ZrV4S8 (P63/mmc, #194) was studied in r2SCAN meta-GGA, where its electron band mass equals 3.30 m_e.
ScZrW4 (F-43m, #216) was studied in r2SCAN meta-GGA, where its ε_2^inter(3 eV) equals 18 and its ε_2^inter(5 eV) equals 12.
ZnPuCl6 (P-31m) was studied in r²SCAN+rVV10, where its average Bader volume of Zn equals 10.2 Å^3, its average Bader volume of Pu equals 18.2 Å^3 and its average Bader volume of Cl equals 30.9 Å^3.
Within r²SCAN+rVV10, CaLaTeSe (R3m) is found to have an ε_2^inter(3 eV) of 3.2 and an ε_2^inter(5 eV) of 7.4.
Within r2SCAN meta-GGA, B2 PrZn is found to have a real relative permittivity (n² − k²) at 633 nm of -2.2 and an imaginary part of the dielectric constant at a wavelength of 633 nm of 20.
Sc2MgPd4Ga (P4/mmm, #123) was studied in r2SCAN meta-GGA, where its 4p-projected electron count per Ga site in the occupied bands equals 2.5 and its E_F-referenced center of mass of the occupied Ga 4p partial DOS equals -3.10 eV.
Within r²SCAN+rVV10, C3H5N7O7 (Pc, #7) is found to have a formation energy relative to the convex hull of 700 meV atom⁻¹, a cohesive energy (E_coh) of 4.14 eV/atom and a density ρ of 1.98 g/cc.
Within r²SCAN+rVV10, C12H14N4O4 (P-1, #2) is found to have a 2p-projected electron count per N site in the occupied bands of 2.6 and a centroid of the occupied N 2p PDOS (E_VBM = 0) of -6.32 eV.
Within r2SCAN meta-GGA, Ag3Sn4 (C2/m, #12) is found to have a Bader partial charge averaged over Ag sites of -0.28 e and a Bader partial charge averaged over Sn sites of 0.21 e.
Within r²SCAN+U, Mn2ZrWO8 (Cmmm, #65) is found to have an energy separation to the next valence band of the same spin of 0.43 eV.
Within r2SCAN meta-GGA, Ca3ZnAl (Cmcm, #63) is found to have a density of states at the Fermi level of 0.58 per eV per atom.
TlZnSnCl5 (C2/c, #15) was studied in r²SCAN+rVV10, where its thallium electric field gradient (V_zz) equals 12.5 ×10²¹ V/m², its thallium electric field gradient (EFG) asymmetry parameter equals 0.43, its zinc electric field gradient (V_zz) equals -1.41 ×10²¹ V/m², its zinc electric field gradient (EFG) asymmetry parameter equals 0.65, its magnitude of e²qQ/h at the Zn site equals 4.16 MHz and its highest nuclear quadrupole resonance frequency of zinc equals 1.17 MHz.
TiNbVMo (F-43m) was studied in r2SCAN meta-GGA, where its E_f equals -0.07 eV/atom.
Within r2SCAN meta-GGA, YPd4Ge (Pmma) is found to have a product of resistivity and electron mean free path along the least favourable axis of 44.7 ×10⁻¹⁶ Ω m².
Hf2PdPtSn2 (Pm) was studied in r2SCAN meta-GGA, where its E_f equals -0.93 eV/atom.
Within r²SCAN+U+rVV10, CsRbFe2I8 (C2/m) is found to have a Curie-Weiss temperature θ_CW of -107 K.